Computed values

We ran PBEsol + Landauer transport on Si at the Σ = 9 (114)[1$\bar{1}$0] symmetric tilt grain boundary in bcc Mo (substitutional at Mo site, 2.37 solute atoms/nm²) (remark: the same calculation in r2SCAN missed its lab check on pure metals' clean boundaries) and found that its solute-induced increase in specific grain boundary resistance is -0.012 fΩ m², its resistance–area product (RA) is 0.829 fΩ m², its R̄ is 51.2 % and its Landauer G/A is 0.6183 ×10¹⁵ S/m².